{"formula": "Co4PdPt3", "sg": "I4/mmm, No. 139", "xc": "PBEsol+DMFT", "max. long-lived d moment (PM state) [Bohr magnetons]": 1.546, "maximum equal-time d-shell moment [Bohr magnetons]": 1.892, "quasiparticle mass enhancement factor m*/m_b": 4.006}
{"formula": "FeAu2Rh", "sg": "I-4m2", "case": "at 4 GPa", "xc": "PBEsol+DMFT", "max. long-lived d moment (PM state) [Bohr magnetons]": 2.833, "maximum equal-time d-shell moment [Bohr magnetons]": 2.967}
{"formula": "MoAlSb", "sg": "I4mm, No. 107", "xc": "PBEsol+DMFT", "max. long-lived d moment (PM state) [Bohr magnetons]": 0.093, "maximum equal-time d-shell moment [Bohr magnetons]": 1.712, "quasiparticle mass enhancement factor m*/m_b": 1.083}
{"formula": "NiCuTe", "sg": "P4/nmm, No. 129", "xc": "PBEsol+DMFT", "max. long-lived d moment (PM state) [Bohr magnetons]": 0.070, "maximum equal-time d-shell moment [Bohr magnetons]": 0.934, "quasiparticle mass enhancement factor m*/m_b": 1.244}
{"formula": "AgCuV2O4", "sg": "P-6m2, No. 187", "xc": "PBEsol+DMFT", "max. long-lived d moment (PM state) [Bohr magnetons]": 0.764, "maximum equal-time d-shell moment [Bohr magnetons]": 1.785, "quasiparticle mass enhancement factor m*/m_b": 1.988}
{"formula": "L12 Ni3Co", "sg": "Pm-3m, No. 221", "xc": "PBEsol+DMFT", "max. long-lived d moment (PM state) [Bohr magnetons]": 1.415, "maximum equal-time d-shell moment [Bohr magnetons]": 1.796, "quasiparticle mass enhancement factor m*/m_b": 3.167}
{"formula": "SrRu2As2", "sg": "I4/mmm, No. 139", "xc": "PBEsol+DMFT", "max. long-lived d moment (PM state) [Bohr magnetons]": 0.060, "maximum equal-time d-shell moment [Bohr magnetons]": 1.449, "quasiparticle mass enhancement factor m*/m_b": 1.105}
{"formula": "Nb3Zn2", "sg": "I4/mmm, No. 139", "xc": "PBEsol+DMFT", "max. long-lived d moment (PM state) [Bohr magnetons]": 0.111, "maximum equal-time d-shell moment [Bohr magnetons]": 1.778, "quasiparticle mass enhancement factor m*/m_b": 1.095}
{"formula": "IrCoSi2", "sg": "P21", "xc": "PBEsol+DMFT", "max. long-lived d moment (PM state) [Bohr magnetons]": 0.085, "maximum equal-time d-shell moment [Bohr magnetons]": 1.331, "quasiparticle mass enhancement factor m*/m_b": 1.227}
{"formula": "La2PdZnAs2O2", "sg": "P-4m2, No. 115", "case": "uniaxial ε_[100] = +1.6%, ε_⊥ = 0", "xc": "PBEsol+DMFT", "max. long-lived d moment (PM state) [Bohr magnetons]": 0.056, "maximum equal-time d-shell moment [Bohr magnetons]": 0.769, "quasiparticle mass enhancement factor m*/m_b": 1.023}
{"formula": "ZrIrCoAl", "sg": "F-43m, No. 216", "xc": "PBEsol+DMFT", "max. long-lived d moment (PM state) [Bohr magnetons]": 0.751, "maximum equal-time d-shell moment [Bohr magnetons]": 1.537, "quasiparticle mass enhancement factor m*/m_b": 2.382}
{"formula": "Pt2Ni2CuRu3", "sg": "Fmmm, No. 69", "case": "(001)-plane biaxial strain: +1%", "xc": "PBEsol+DMFT", "max. long-lived d moment (PM state) [Bohr magnetons]": 0.409, "maximum equal-time d-shell moment [Bohr magnetons]": 1.616, "quasiparticle mass enhancement factor m*/m_b": 1.374}
{"formula": "ScNb2Mn3", "sg": "P4/mmm, No. 123", "case": "under 2 GPa", "xc": "PBEsol+DMFT", "remark": "doubtful: the result may owe much to the strain of another method's geometry", "max. long-lived d moment (PM state) [Bohr magnetons]": 0.888, "maximum equal-time d-shell moment [Bohr magnetons]": 2.175, "quasiparticle mass enhancement factor m*/m_b": 1.636}
{"formula": "CaPdPtGa2", "sg": "I-4m2, No. 119", "case": "at the lattice parameters of CaPdCuGa2", "xc": "PBEsol+DMFT", "max. long-lived d moment (PM state) [Bohr magnetons]": 0.000, "maximum equal-time d-shell moment [Bohr magnetons]": 0.679, "quasiparticle mass enhancement factor m*/m_b": 1.005}
{"formula": "Co3NiGeSi3", "sg": "R3, No. 146", "xc": "PBEsol+DMFT", "max. long-lived d moment (PM state) [Bohr magnetons]": 0.052, "maximum equal-time d-shell moment [Bohr magnetons]": 1.326, "quasiparticle mass enhancement factor m*/m_b": 1.234}
{"formula": "YCuMnGe2", "sg": "I-4m2, No. 119", "xc": "PBEsol+DMFT", "max. long-lived d moment (PM state) [Bohr magnetons]": 3.110, "maximum equal-time d-shell moment [Bohr magnetons]": 3.341}
{"formula": "TaVGe", "sg": "P-62m", "xc": "PBEsol+DMFT", "max. long-lived d moment (PM state) [Bohr magnetons]": 0.648, "maximum equal-time d-shell moment [Bohr magnetons]": 1.952, "quasiparticle mass enhancement factor m*/m_b": 1.486}
{"formula": "Ba2FeInO6", "sg": "Fm-3m, No. 225", "xc": "PBEsol+DMFT", "remark": "not the ground state", "max. long-lived d moment (PM state) [Bohr magnetons]": 2.972, "maximum equal-time d-shell moment [Bohr magnetons]": 3.224}
{"formula": "CrFeCoPb", "sg": "F-43m", "case": "on the lattice of CrFeCoGe", "xc": "PBEsol+DMFT", "max. long-lived d moment (PM state) [Bohr magnetons]": 2.398, "maximum equal-time d-shell moment [Bohr magnetons]": 2.899}
{"formula": "Ni2AuAg", "sg": "Fm-3m, No. 225", "xc": "PBEsol+DMFT", "max. long-lived d moment (PM state) [Bohr magnetons]": 0.429, "maximum equal-time d-shell moment [Bohr magnetons]": 1.010, "quasiparticle mass enhancement factor m*/m_b": 2.900}
{"formula": "NbAu3", "sg": "P4/nmm, No. 129", "xc": "PBEsol+DMFT", "max. long-lived d moment (PM state) [Bohr magnetons]": 0.249, "maximum equal-time d-shell moment [Bohr magnetons]": 1.764, "quasiparticle mass enhancement factor m*/m_b": 1.144}
{"formula": "ScTi2N2", "sg": "Immm, No. 71", "xc": "PBEsol+DMFT", "max. long-lived d moment (PM state) [Bohr magnetons]": 0.103, "maximum equal-time d-shell moment [Bohr magnetons]": 1.488, "quasiparticle mass enhancement factor m*/m_b": 1.146}
{"formula": "Ru2CuAl3", "sg": "P2/m, No. 10", "xc": "PBEsol+DMFT", "max. long-lived d moment (PM state) [Bohr magnetons]": 0.058, "maximum equal-time d-shell moment [Bohr magnetons]": 1.351, "quasiparticle mass enhancement factor m*/m_b": 1.079}
{"formula": "VTiCN", "sg": "R3m", "xc": "PBEsol+DMFT", "max. long-lived d moment (PM state) [Bohr magnetons]": 0.188, "maximum equal-time d-shell moment [Bohr magnetons]": 1.756, "quasiparticle mass enhancement factor m*/m_b": 1.254}
{"formula": "L12 VPd3", "xc": "PBEsol+DMFT", "max. long-lived d moment (PM state) [Bohr magnetons]": 1.752, "maximum equal-time d-shell moment [Bohr magnetons]": 2.454, "quasiparticle mass enhancement factor m*/m_b": 2.614}
{"formula": "SrCo2Al9", "sg": "P6/mmm, No. 191", "xc": "PBEsol+DMFT", "max. long-lived d moment (PM state) [Bohr magnetons]": 0.024, "maximum equal-time d-shell moment [Bohr magnetons]": 1.284, "quasiparticle mass enhancement factor m*/m_b": 1.061}
{"formula": "WV3S6Te2", "sg": "P3m1, No. 156", "xc": "PBEsol+DMFT", "max. long-lived d moment (PM state) [Bohr magnetons]": 0.621, "maximum equal-time d-shell moment [Bohr magnetons]": 1.911, "quasiparticle mass enhancement factor m*/m_b": 1.575}
{"formula": "CrMn2Ni", "sg": "Fm-3m, No. 225", "xc": "PBEsol+DMFT", "max. long-lived d moment (PM state) [Bohr magnetons]": 3.853, "maximum equal-time d-shell moment [Bohr magnetons]": 4.035}
{"formula": "FeAl2", "sg": "Fmmm", "xc": "PBEsol+DMFT", "max. long-lived d moment (PM state) [Bohr magnetons]": 0.611, "maximum equal-time d-shell moment [Bohr magnetons]": 1.732, "quasiparticle mass enhancement factor m*/m_b": 1.911}
{"formula": "CaPdO3", "sg": "Cmcm, No. 63", "xc": "PBEsol+DMFT", "max. long-lived d moment (PM state) [Bohr magnetons]": 0.000, "maximum equal-time d-shell moment [Bohr magnetons]": 1.114}
{"formula": "ScPtNiCu", "sg": "Pmmm, No. 47", "xc": "PBEsol+DMFT", "max. long-lived d moment (PM state) [Bohr magnetons]": 0.028, "maximum equal-time d-shell moment [Bohr magnetons]": 0.985, "quasiparticle mass enhancement factor m*/m_b": 1.102}
{"formula": "LaTiN2", "sg": "P4/mmm", "case": "on the lattice of LaMoN2", "xc": "PBEsol+DMFT", "max. long-lived d moment (PM state) [Bohr magnetons]": 0.052, "maximum equal-time d-shell moment [Bohr magnetons]": 1.379, "quasiparticle mass enhancement factor m*/m_b": 1.095}